Computed values

| crystal | case | method | remark | result |
|---|---|---|---|---|
| Hf/N-terminated HfN(100) with an adlayer of H atoms | periodic surface cell of 1.03 square nanometres | RPBE//rev-vdW-DF2 | not checked against measurements; the program warned about an electronic state | mean formation energy per adsorbate at 17.5 per nm², against H$_2$(g) -0.12 eV; mean formation energy per adsorbate at 19.5 per nm², against H$_2$(g) -0.11 eV; mean formation energy per adsorbate at 23.4 per nm², against H$_2$(g) -0.01 eV |
| an adlayer of NH on Al/Co-terminated CoAl(110) | 0.91 nm² cell | RPBE//rev-vdW-DF2 | not checked against measurements; the program warned about an electronic state | adlayer formation energy per adsorbate at 11.0/nm², with gaseous NH$_3$ and H$_2$ as reference states 0.28 eV |
| CH adsorbate layer on the mixed Mo–N termination of β-Mo$_2$N(001) | periodic surface cell of 1.08 square nanometres | rev-vdW-DF2 | not checked against measurements; the surface itself rearranges; lies above a mixture of thinner and denser layers in rev-vdW-DF2 | adlayer formation energy per adsorbate at 9.3/nm², with gaseous CH$_4$ and H$_2$ as reference states 1.32 eV |
| atomic nitrogen adsorbed as a layer on Si-terminated TaSi$_2$(10$\bar{1}$2) | periodic surface cell of 1.53 square nanometres | r²SCAN+rVV10//rev-vdW-DF2 | not checked against measurements; the surface itself rearranges | mean formation energy per adsorbate at 3.9 per nm², against N$_2$(g) -1.21 eV; mean formation energy per adsorbate at 5.9 per nm², against N$_2$(g) -1.08 eV; mean formation energy per adsorbate at 7.9 per nm², against N$_2$(g) -1.08 eV; mean formation energy per adsorbate at 9.8 per nm², against N$_2$(g) -1.04 eV; mean formation energy per adsorbate at 15.7 per nm², against N$_2$(g) -0.93 eV |